Simulation summary

binary-encounter-Bethe (BEB) theory on Hartree-Fock orbitals with an ωB97M-V threshold gives gaseous AsO2 (name: arsenic dioxide) (remark: not checked against measurements; its ionization threshold is unsure) a Maxwellian electron-impact ionization rate coefficient at Te = 2 eV of 5.2e-17 m³/s, a Maxwellian electron-impact ionization rate coefficient at Te = 3 eV of 5.8e-16 m³/s, a Maxwellian electron-impact ionization rate coefficient at Te = 5 eV of 4.8e-15 m³/s and a Maxwellian electron-impact ionization rate coefficient at Te = 10 eV of 3e-14 m³/s.